With r2SCAN+rVV10, we obtain for (001)-oriented polar orthorhombic Hf₀.₅Zr₀.₅O₂ (space group Pca2_1) between short-circuited oxygen-terminated IrO₂(100) electrodes (4 cation planes thick, ordered alloy, rutile IrO2 strained to fit the film, abrupt single-domain model, polarization counted from cubic fluorite, polarity named as it started, at the interface that the polarization points away from) (remark: not checked against measurements; the film distorted out of its phase; the film reconstructed here) an areal density of contacts from the film's Hf to the electrode's Ir of 6.3 per nm², a shortest length of contacts from the film's Hf to the electrode's Ir of 2.99 Å and a mean length of contacts from the film's Hf to the electrode's Ir of 3.18 Å.
With r2SCAN+rVV10, we obtain for a shorted capacitor of polar (Pca21) Hf0.5Zr0.5O2 (001) between Ir(111) electrodes (8 cation planes thick, ordered alloy, fcc Ir strained to fit the film, abrupt single-domain model, polarization counted from cubic fluorite, at the interface that the polarization points toward) (remark: not checked against measurements; the electrode is strained by up to 6.7%; the film reconstructed here) an areal density of contacts from the film's Hf to the electrode's Ir of 13.9 per nm², a shortest length of contacts from the film's Hf to the electrode's Ir of 2.78 Å and a mean length of contacts from the film's Hf to the electrode's Ir of 3.17 Å.